crystal; space group; system; method; calculated band gap [eV]; experiment
UPb2; Cmmm, #65; (100) facet, film thickness 4.5 Å; PBEsol+SOC; 0.0; -
TiSn2Pt2Se10; C2/m; sheet, 1 layer; HSE06+D3(BJ); 0.9; -
SrCaAg2; P4/mmm, #123; (110) facet, film thickness 8.0 Å; DFT-LDA; 0.0; -
Ti6CoCu5; Cmm2, #35; (010) facet, film thickness 12.9 Å; HSE06 hybrid DFT; 0.0; -
InGaNb2O8; P2, #3; -; DD-RSH-CAM; 5.7; -
Sc2AsTe; P63/mmc, #194; (11-20) facet, film thickness 5.9 Å; HSE12; 0.0; -
Ag4CuZn5; P4/mmm, #123; (110) facet, film thickness 8.4 Å; HISS; 0.0; -
MnN; I4/m, #87; (110) facet, film thickness 5.3 Å; HSE06 hybrid DFT; 0.0; -
Pd3AuSn; C2/c, #15; -; HSE06 hybrid DFT; 0.0; -
AlPtPd2; C2/m, #12; -; HSE06 hybrid DFT; 0.0; -
BaMnRuP2; I-4m2; (100) surface, 7.8 Å film; rMS-RPBEl; 0.0; -
Nb3B2; P4/mbm, #127; (101) facet, film thickness 7.2 Å; HISS; 0.0; bulk Nb3B2 (P4/mbm): band gap 0 eV (metallic, no gap)
La5TlSe3S; Cm; -; SOGGA; 0.0; -
CV2; P-3m1; -; HSE12s; 0.0; VC0.5 (alloy, orthorhombic, Pbcn): band gap 0 eV (a metal, no gap)
Sc2CuSe; Cmcm, #63; (010) facet, film thickness 10.5 Å; HISS; 0.0; -
RhNiAl2; Fm-3m, #225; (110) facet, film thickness 16.6 Å; HSE03+SOC; 0.0; -
InAl3PAs3; P3m1, #156; (11-20) facet, film thickness 10.1 Å; HISS; 2.2; -
Ag7Cu3; P4/mmm; (101) surface, 8.4 Å film; HSE06 hybrid DFT; 0.0; -
Bi2Pd; Fm-3m, #225; (110) facet, film thickness 9.5 Å; DFT (PBEsol); 0.0; bulk Bi2Pd (phase not stated): band gap 0 eV (a metal, no gap)
Hf6CrPb2; P-62m, #189; -; DFT-LDA; 0.0; -
wurtsalt ZnZrN2; P3m1, #156; (11-20) facet, film thickness 8.2 Å; HISS; 3.7; -
LaCuZnGa2; I-4m2, #119; -; HSE06 hybrid DFT; 0.0; -
V3W3Mo2; Immm; -; HSE06 hybrid DFT; 0.0; -
Hf3Zr3S2Se10; Cm; -; HSE06+D3; 1.2; -
Sc4ZrNi5; P4/mmm; (101) surface, 6.1 Å film; HSE12s; 0.0; -
ZrSn2S2Se4; Cm, #8; freestanding sheet, layer count 2; r2SCAN+D3(BJ); 0.6; -
CdIn4Sb4S; R3m, #160; (11-20) facet, film thickness 6.8 Å; HSE06 hybrid DFT; 0.9; -
CaSiN2; I-42d, #122; (110) facet, film thickness 3.7 Å; HSEsol; 3.2; bulk CaSiN2 (orthorhombic, Pbca): optical gap 4.16 eV (approximate value, diffuse reflection spectrum)
Ba3NiRu2Ir3Sb5As; P1, #1; -; r2SCAN meta-GGA; 0.0; -
CaLaZnIn; F-43m; (110) surface, 10.7 Å film; HSE06 hybrid DFT; 0.0; -
Co3PdNi2; P4/mmm, #123; -; DFT-LDA; 0.0; -
CaLa4Te5; I4/mmm, #139; (110) facet, film thickness 12.7 Å; HISS; 0.0; -